Computed values

According to HSE06, tetragonal Ti₂InBi [P4/nmm, no. 129] has a calculated bandgap of 0.0 eV.
According to r2SCAN, orthorhombic BaZr₄N₆ [Cmcm, no. 63] has a calculated bandgap of 0.8 eV.
According to HSE06, monoclinic RbZn₃GaS₅ [C2/c, no. 15] has a calculated bandgap of 3.5 eV.
At the r2SCAN level, orthorhombic Hf₅In₂B₈ [Immm, no. 71] shows a calculated bandgap of 0.0 eV.